First-principles data

A neutral Ge monovacancy (V_Ge) (next to 2 Si and 2 Sn) in ordered Sn0.25Si0.25Ge0.5 in Pm, no. 6 (32-atom cell, from the pure elements) was studied in r²SCAN, where its ΔEf equals 2.13 eV. the AsHf(001) surface in Cmcm, no. 63 (17.5 Å film) was studied in PET-MAD-S 1.6 (machine-learned potential), where its surface energy γ equals 1.97 J/m^2. Within GGA-PBEsol, the CMg2Rh6(111) surface in Fm-3m, no. 225 (13.6 Å film) is found to have a computed E_gap of 0.00 eV. Ge substituting for As (site 1 of 2) in Al7P5As2 in R3m (1 in 8) was studied in HSE, where its computed energy separation between the highest filled and lowest empty states equals 0.000 eV. the C2SbSc4Te(11-20) surface in P-6m2, no. 187 (5.2 Å film) was studied in r²SCAN, where its work function equals 3.79 eV. Within r²SCAN, a neutral C vacancy (next to 4 Hf and 2 Ti) in HfTi2C3 in I4/mmm (30-atom cell) is found to have a mean density of states in a window of roughly ±0.4 eV centred on EF of 0.169 states/eV per atom. ordered In0.1Ga0.1Al0.8P0.8Sb0.2 in C2, no. 5 was studied in HSE, where its computed E_gap equals 1.06 eV. the GdMn2Si2(100) surface in I4/mmm, no. 139 (3.9 Å film) was studied in HSE03 (remark: doubtful: it includes the strain energy of another functional's geometry), where its surface energy γ equals 1.55 J/m^2. The (001) surface of Sc4FeTe in C2/c (10.1 Å film) was studied in GGA-PBEsol, where its work function equals 3.22 eV. Within r²SCAN, a neutral Cd-on-Zn antisite defect (Cd_Zn) (next to 3 S and 1 Se) in Cd3S2Se4Zn3 in P3m1, no. 156 (48-atom cell) is found to have a computed widest gap in the density of states around EF of 1.303 eV and a computed energy separation between the highest filled and lowest empty states of 1.303 eV. BaGaZn in Pnma, no. 62 was studied in PET-MAD-S 1.6 (machine-learned potential), where its lowest ω_opt(Γ) (< 0 if imaginary) equals 50.65 cm⁻¹. Si substituting for C (Si_C) in discandium carbide in P-3m1, no. 164 (1 in 9) was studied in HSE, where its mean density of states in a window of roughly ±0.4 eV centred on EF equals 0.585 states/eV per atom.